Simulation summary

compound; symmetry; case; method; remark; result
hexagonal vanadium disilicide; No. 180; C40 structure, (112̄1)[1̄21̄3̄] shear, all other stress components relaxed; RPBE; -; "shear stress (true) at 1.4% applied shear strain 1.97 GPa; shear stress (true) at 3.5% applied shear strain 4.88 GPa; shear stress (true) at 7% applied shear strain 9.48 GPa; shear stress (true) at 10.5% applied shear strain 13.6 GPa; shear stress (true) at 14% applied shear strain 16.9 GPa; shear stress (true) at 17.5% applied shear strain 19.2 GPa"
orthorhombic dimolybdenum carbide; No. 60; one added atom of tungsten, having replaced one Mo by kick-out, that Mo pushed off its site; r²SCAN; -; "Bader charge on W 0.91 e; magnetic moment on the W atom 0 μB; defect relaxation volume 16.6 Å3; shortest tungsten-carbon distance 2.08 Å"
Si dangling orbital (•Si≡Ge2O) in the near-interface region of HfO₂/SiO₂ on (001)-oriented Si₀.₇₅Ge₀.₂₅ strained to the Si lattice; -; 0.4 Å into the Si0.75Ge0.25 from interface 4, the lower (001) face of Si0.75Ge0.25 against SiO2, total charge 0, reaction: Si-H + H2S → Si-SH + H2; HISS; "one path at one site in one model; the products have a lower arrangement; not checked against measurements"; energy of the final configuration relative to an isolated uncharged passivated centre and one H₂S molecule in vacuum 0.22 eV
amorphous mixed oxide of indium, gallium and zinc in the atomic proportions 3:2:1; -; "O atom (bonded to 2 Ga and 1 Zn; 3.05 Å from the defect) at interstitial H (charge -1; as a hydroxyl; nearest metals Zn at 2.2 Å, Zn at 2.4 Å, Zn at 2.5 Å, In at 3.0 Å and In at 3.1 Å)"; HSE06 on r²SCAN geometries; "such values missed their lab check; a learned potential made the glass; the structure isn't a minimum in HSE06; it may ionize in a larger cell; metals trap two of the electrons, and in HSE06 such forms are almost never as stable as charge +1"; ¹⁷O NMR quadrupolar coupling parameter C_Q 6.04 MHz